optB88-vdW//rev-vdW-DF2 run on reaction Al(acac)(CH3)2* → Al(CH3)2* + acac* on Al/Cu-terminated θ-CuAl2(101), acac: acetylacetonate (remark: this method puts whole depositions too far uphill) finished: reaction energy E_rxn, non-interacting separate adsorbates = 0.45 eV
rev-vdW-DF2 run on H-transfer step N2H4(ad) + hfac(ad) → NH2NH(ad) + hfacH(ad) on the (100) facet of Ir, Hhfac: hexafluoroacetylacetone (enol), hfac: hexafluoroacetylacetonate (remark: not checked against measurements) finished: reaction energy E_rxn, non-interacting separate adsorbates = -0.25 eV
rev-vdW-DF2//r2SCAN+rVV10 run on α-Al2O3(0001) bearing 15.3 bridging OH per nm² (hydroxylated), reaction O-H* + Ge(OMe)4 → O-Ge(OMe)3* + MeOH (first ligand exchange), 1.37 nm² cell (remark: not checked against measurements) finished: E(separated products) − E(separated reactants) = -0.52 eV, net energy change from isolated reactants to isolated products at the most favorable site examined = -0.77 eV, energy of the adsorbed products relative to the separated reactants, prior to desorption = -1.22 eV, desorption energy of the gas-phase product = 0.70 eV
RPBE//r2SCAN+rVV10 run on dimerized Si(100)-(2×1) with one terminal Si-Cl bond per dimer atom, etch step (*Ge)(*Si)SiCl2 + Cl(g) → (*Ge)SiCl3 + *Si• (Cl• breaking the Si-Si back bond; once the site has reacted with 1 Cl2; Ge in place of one of the site's Si neighbours), 1.18 nm² cell (remark: not checked against measurements; includes the strain of a crowded layer; without the halogen atom's spin-orbit coupling) finished: relative energy of the product at the best site found (separated reactants as zero) = -1.82 eV
rev-vdW-DF2 run on bond scission of adsorbed PH2 that gives PH* and H* on copper (111) (remark: not checked against measurements) finished: reaction energy E_rxn, non-interacting separate adsorbates = -0.08 eV
optB88-vdW//rev-vdW-DF2 run on the reaction SiH4* + Cl* → SiH3* + HCl* on Si-terminated NiSi2(111) precovered with 9.5 Cl per nm², 1.15 nm² cell (remark: not checked against measurements; the surface itself rearranges; the layer rearranges into a higher form than its reference, and a lower one may exist) finished: reaction energy E_rxn, non-interacting separate adsorbates = 0.71 eV
rev-vdW-DF2 run on surface reaction HCOOH(ads) → CHOH(ads) + O(ads) on Rh(111) precovered with 1.9 ethylcyclopentadienyl groups per nm², 1.57 nm² cell (remark: not checked against measurements) finished: reaction energy E_rxn, non-interacting separate adsorbates = 0.21 eV
rev-vdW-DF2 run on the reaction cyclo[CH2CH2CH2CHCHCH]* → chd* + H* on Si-terminated hexagonal MoSi2(10-11), chd: 1,3-cyclohexadiene (remark: not checked against measurements) finished: reaction energy E_rxn, non-interacting separate adsorbates = -0.16 eV
RPBE//r2SCAN+rVV10 run on pristine Al(111) surface, reaction F* + H* → HF (ligand's removal by adsorbed hydrogen; following HF → F* + H*), 1.10 nm² cell (remark: not checked against measurements) finished: ΔE_rxn (separated products) = 0.83 eV, reaction energy to the adsorbed products, before desorption = 0.79 eV, desorption energy of the gaseous product = 0.04 eV
r2SCAN+rVV10//rev-vdW-DF2 run on dissociation of adsorbed AlH2Cl into adsorbed AlH2 and Cl on the Al/Ru-terminated RuAl(110) surface (remark: this method puts whole depositions too far uphill; the slab's lower magnetic state isn't used) finished: reaction energy E_rxn, non-interacting separate adsorbates = 0.89 eV
optB88-vdW//rev-vdW-DF2 run on SiH2Cl2(ads) → SiHCl2(ads) + H(ads) on Me-amd-precovered (1.9 nm⁻²) Ni/Si-terminated NiSi(111), 1.54 nm² cell, Me-amd: N,N'-dimethylacetamidinate (remark: not checked against measurements; an adsorbed state may be short-lived; the layer rearranges into a higher form than its reference, and a lower one may exist; the search may have missed a lower arrangement of the layer) finished: reaction energy E_rxn, non-interacting separate adsorbates = -1.09 eV
RPBE//rev-vdW-DF2 run on surface reaction OH(ads) → H(ads) + O(ads) on Hf/N-terminated HfN(100) (remark: not checked against measurements) finished: reaction energy E_rxn, non-interacting separate adsorbates = -0.01 eV
optB88-vdW//rev-vdW-DF2 run on HCOOH(ads) → CHOH(ads) + O(ads) on Ru(10-15) at an O precoverage of 8.9 nm⁻², 1.35 nm² cell (remark: not checked against measurements; the layer rearranges into a higher form than its reference, and a lower one may exist; the search may have missed a lower arrangement of the layer) finished: reaction energy E_rxn, non-interacting separate adsorbates = 0.84 eV
HSE06-D3(BJ)//r2SCAN+rVV10 run on slab of Ge(111) whose top-layer atoms are each capped with one H, etch step (*Ge)GeF3 + HF(g) + H2O(g) → *GeH + GeF4(g) + H2O(g) (HF breaking the last Ge-Ge back bond, with H2O as the proton's relay; once the site has reacted with 2 HF), 1.25 nm² cell (remark: not checked against measurements; may include the relief of strain in an etched pit; other bonds change too) finished: ΔE (separated reactants → adsorbed products) = 0.52 eV
optB88-vdW//rev-vdW-DF2 run on bond scission of adsorbed SiH2Br2 that gives SiHBr2* and H* on tungsten (110) (remark: not checked against measurements) finished: reaction energy E_rxn, non-interacting separate adsorbates = -0.35 eV
ωB97M-V//r2SCAN+rVV10 run on bare zinc-blende ZnS(110), etch step *Zn + *SH + HCl(g) → *Zn-Cl + H2S(g) (HCl turning SH into H2S; once the site has reacted with 1 HCl), 1.22 nm² cell (remark: not checked against measurements; the product is barely a minimum) finished: ΔE_rxn (separated reactants → adsorbed products, before desorption) = 0.22 eV